1. CCC dissociation into C2 and atomic C on the Al-terminated (001) surface of θ-CuAl₂: r2SCAN+rVV10//rev-vdW-DF2 (remark: not checked against measurements; the surface itself rearranges) reaction energy (each species adsorbed separately) 0.17 eV
2. wurtzite AlN doped with 16.7% In on the cation sites, (0001) film, εxx = εyy = +3%, single SQS cell (Al₄₀In₈N₄₈): DFT-PBEsol (remark: the same calculation in r2SCAN+rVV10 missed its lab check) electromechanical coupling kt² 13.3 %
3. second intermediate in the aqueous cleavage of the Ge-Si bond of Ge(SiH3)(OH)2-SiH3 (a cluster model of SiGe) by F⁻, 2 further explicit waters, etchant at 1 mol/L, associative path; at this point: with the bond broken and a new group on the center: B3LYP-D4/C-PCM Ge-Si distance (bond to the leaving group) 4.091 Å, Ge-F distance (new bond) 1.805 Å, angle between the new bond and the bond to the leaving group 104 degrees
4. InGaZnO₄ (space group P2/m), Os replacing Ga (Os(Ga)), Ga and Zn ordered in rows, charge +2, spin 1/2, about Cs symmetry, nucleus: Zn with 4 O at 1.92 to 2.05 Å, 3.26 Å from the atom with the most spin, mean of 2 alike: r2SCAN on HSE06 geometries quadrupole coupling eQVzz/h of ⁶⁷Zn 13.4 MHz, net spin on the atom (in its Voronoi cell) 0.005 electrons
5. reaction Ir(C2H4)2Cp(g) + 9 (CH3)2NNH2(g) → Ir(s) + 9 CH3NCH2(g) + 9 HCN(g) + 31/2 H2(g): ωB97M(2) with measured sublimation enthalpies (remark: the same calculation in ωB97M-V missed its lab check) reaction enthalpy at 298 K 11.41 eV
6. alpha-Al₂O₃, Se replacing O (Se(O)), total magnetic moment 0 μB for q = +6 and 1 μB for q = +5: HISS (remark: it has rearranged away from the named sites; an unsure charge correction) mass-weighted displacement ΔQ between the charge states (+6/+5) 4.39 amu^½ Å, largest displacement of an atom between the charge states (+6/+5) 0.62 Å
7. low quartz (SiO₂), Pt replacing Si (Pt(Si)), net magnetization 1 μB (q = -1), 0 μB (q = -2), metastable geometry for q = -2: DFT-r2SCAN (remark: this method missed its lab check) transition level above valence band (-1/-2) 4.69 eV, transition level below conduction band (-1/-2) 1.91 eV
8. 4H-SiC (space group P63mc), interstitial Ni, in its lowest form at each charge: DFT-HSE06 (remark: not checked against measurements) isotropic principal value of the elastic dipole (positive if it expands the crystal) (charge 0) 12.0 eV
9. LaNiIn₄ (space group Cmcm), r2SCAN-relaxed structure, a < c < b: r2SCAN + SOC mean Fermi velocity 6.65 ×10⁵ m/s
10. anatase TiO₂(101) after fluorination to 10.3 F nm⁻², reaction Ti* + 4 F* + 2 SiCl4(g) → Ti vacancy + TiF2Cl2(g) + 2 SiFCl3(g) at a top Ti atom (originally bonded to 4 O and 2 F), 1.16 nm^2 surface supercell: RPBE//r2SCAN+rVV10 (remark: r2SCAN+rVV10 missed its lab check on which materials etch) overall reaction energy per atom removed 0.76 eV
11. S_Pt in free-standing monolayer 1T-PtS₂: DFT-HSE06 (remark: the defect holds the carrier little better than the perfect sheet does; such values missed their lab check) transition level above valence band (+2/+1) -0.32 eV, transition level below conduction band (+2/+1) 3.01 eV, transition level relative to the vacuum level (+2/+1) -7.34 eV
12. isolated neutral Mg–Pt diatomic system, head-on impact, CM-frame energies, lowest electronic state obtained: scalar-relativistic ωB97M-V (remark: not checked against measurements; lacks spin-orbit coupling, which matters here) distance of closest approach (at 1 eV) 1.797 Å, distance of closest approach (at 3 eV) 1.697 Å, distance of closest approach (at 10 eV) 1.511 Å, distance of closest approach (at 30 eV) 1.288 Å, distance of closest approach (at 100 eV) 1.022 Å
13. aqueous oxidation of the Ge-H bond of GeH(GeH3)2-H (a cluster model of germanium) by H2O2 with F⁻, 3 extra explicit H2O, preassociated etchant at 1 mol/L, concerted oxidation: r2SCAN-D4/SMD//B3LYP-D4 (remark: this method missed its lab check) Gibbs energy of the reactant complex relative to the separated reactants (25 °C) 21.2 kJ/mol, Gibbs energy of the transition state relative to the separated reactants (Ge-O forms, H-O forms, Ge-H breaks, O-O breaks and H transfer, 25 °C) 91.7 kJ/mol, Gibbs energy of the product complex relative to the separated reactants (25 °C) -332.5 kJ/mol
14. Mo (space group Im3̄m), Nb substituting for Mo at the unstable stacking fault for 1/2[111̄] slip on (112): DFT-r2SCAN (remark: not checked against measurements) segregation energy (on the site nearest the fault plane, negative if bound) 0.005 eV
15. HfF₄ (amorphous), reaction Hf* + 4 F* + 4 CH4(g) → Hf vacancy + Hf(CH3)4(g) + 4 HF(g) at a top Hf atom (originally bonded to 6 F), 1.39 nm^2 surface supercell: HSE06-D3(BJ)//r2SCAN+rVV10 (remark: r2SCAN+rVV10 missed its lab check on which materials etch; one site of one small amorphous model) overall reaction energy per atom removed 12.07 eV
16. isolated neutral Mo–Rh diatomic system, state: lowest found, energy reference: free atoms: scalar-relativistic r2SCAN (remark: not checked against measurements) interaction energy (0.3 Å apart) 11118.9 eV, interaction energy (0.35 Å apart) 7624.8 eV, interaction energy (0.4 Å apart) 5312.1 eV, interaction energy (0.45 Å apart) 3741.8 eV, interaction energy (0.5 Å apart) 2724.1 eV, interaction energy (0.6 Å apart) 1550.2 eV
17. amorphous In-Ga-Zn oxide (In:Ga:Zn = 3:1:2), O atom (bonded to 2 In and 1 Ga; 2.73 Å from the defect) at interstitial H (charge -1; as H on metal; nearest metals Zn at 1.7 Å, Zn at 1.7 Å, In at 3.0 Å, In at 3.2 Å and Ga at 3.3 Å): DFT-r2SCAN (remark: such values missed their lab check; a learned potential made the glass; the structure isn't a minimum in HSE06; usually not the lowest form at this charge; includes a lasting rearrangement of the glass) quadrupole coupling C_Q of ¹⁷O 5.33 MHz, field-gradient asymmetry η 0.16
18. H-covered Si(001)-2×1, calculated in a cell of four dimers, reaction H* + H* → H2(g) (recombinative desorption) at the two atoms of one dimer (Si-H and Si-H), periodic surface cell, 1.18 nm²: HSE06-D3(BJ)//r2SCAN+rVV10 with a ωB97M-V cluster correction (remark: not checked against measurements) reaction energy (to the separated products) 2.30 eV, reaction energy (to the adsorbed products, before desorption) 2.22 eV, desorption energy of the gaseous product 0.08 eV
19. diamond-cubic Ge (space group Fd3̄m), C–H defect pair (C(Ge)–Hᵢ), net magnetization 1 μB (q = 0), 0 μB (q = -1), metastable geometry for q = 0: DFT-r2SCAN (remark: it has rearranged away from the named sites; one charge would lose its carrier to a band; depends on the cell's size; from an extrapolated curve; such values missed their lab check) relaxation energy (charge 0, from the geometry of charge -1) 0.18 eV, Huang Rhys factor (charge 0, from the geometry of charge -1) 16
20. bare tungsten(110), reaction Ru(EtCp)2 → Ru(EtCp)* + EtCp* (Ru(EtCp)2 = bis(ethylcyclopentadienyl)ruthenium) at a full inhibitor layer of acetic acid (bound by AcOH → C2H3O2* + ½ H2; 7.4 per nm²), less one molecule per cell,, cell footprint 1.48 nm², gas pressure set to 10 Pa: transition-state theory on optB88-vdW//r2SCAN+rVV10 (remark: not checked against measurements; from a constrained structure, not a true saddle; the inhibitors move aside, over an unknown barrier; with estimated vibrations) log10 of the rate constant of the reaction from the adsorbed state in s⁻¹ (250 °C) -76.3
21. TaN (space group P-6m2), Al migration by the interstitial mechanism: HSE06 on r2SCAN geometries (remark: not checked against measurements; a hybrid on so coarse a k-mesh is unreliable in a metal) migration barrier (within the (001) plane) 2.54 eV
22. gas-phase dissociation Rh(Me-amd) → Rh + Me-amd, Me-amd: N,N'-dimethylacetamidinato: r2SCAN-D4//ωB97X-D3(BJ) (remark: not checked against measurements; a ground state's spin is unsure; an atom's spin-orbit lowering may be too small) bond dissociation energy at 0 K 2.81 eV
23. (0001)-oriented wurtzite Al₀.₆₇Sc₀.₃₃N between short-circuited titanium-terminated TiN(111) electrodes, 8 cation planes thick, ordered alloy with zigzag chains of the rarer cation, at +1% biaxial strain, rock-salt TiN strained to fit the film, abrupt single-domain model, planes counted from the interface that the polarization points away from: r2SCAN+rVV10 (remark: not checked against measurements) mean cation Bader charge in cation plane 1 2.14 e, mean cation Bader charge in cation plane 2 2.23 e, mean cation Bader charge in cation plane 3 2.23 e, mean cation Bader charge in cation plane 4 2.23 e, mean cation Bader charge in cation plane 5 2.23 e, mean cation Bader charge in cation plane 6 2.23 e
24. monoclinic ZrO₂ (space group P2₁/c), Os replacing Zr (Os(Zr)), total magnetic moment 2 μB for q = +2 and 3 μB for q = +1: r2SCAN + one-dimensional multiphonon theory with HSE06 coupling (remark: a lower electronic state was found; the carrier changes its orbital on the way; from an extrapolated curve; other routes probably dominate; depends on where the coupling is taken; such values missed their lab check badly, and real capture can be far faster) direct multiphonon capture cross-section at 300 K (electron capture at charge +2) 5.4e-20 cm²